First-principles data

With r2SCAN+rVV10, we obtain for the cubic CsPbBr₃(110)/cubic Ge(100) interface, lattice match 4 a W_sep of 0.620 J m-2, a shortest nearest-neighbour distance across the interface of 2.51 Å and an interface dipole barrier of -0.324 eV.
With r2SCAN+rVV10, we obtain for the orthorhombic Fe₃C(110)/rhombohedral KYS₂(10-14) interface (remark: this method failed a lab check: work of separation) a W_sep of 1.40 J m-2.
With r2SCAN+rVV10, we obtain for the spinel ZnCr₂O₄(110)/rhombohedral Ba₂BiSbO₆(11-20) interface a W_sep of 2.12 J m-2, a shortest nearest-neighbour distance across the interface of 1.96 Å and an interface dipole barrier of 1.06 eV.
Calculations on the hexagonal La(0001)/orthorhombic Zn₂SnO₄(001) [spinel (100)] interface with r2SCAN+rVV10 (remark: this method failed a lab check: work of separation) yield a W_sep of 2.18 J m-2.